First-principles data

chlorinated monoclinic HfO2(-111), with 2.3 terminal Cl and 6.9 bridging Cl per nm², reaction Cl* + HfCp(NMe2)3 → NMe2* + Hf(C5H5)Cl(NMe2)2 (HfCp(NMe2)3 = (cyclopentadienyl)tris(dimethylamido)hafnium), 1.31 nm² cell | rev-vdW-DF2//r2SCAN+rVV10 (remark: r2SCAN+rVV10 missed its lab check on barriers; includes the strain of a crowded layer) | activation barrier (from the adsorbed state): 1.88 eV | transition-state energy (relative to the separated reactants): 1.22 eV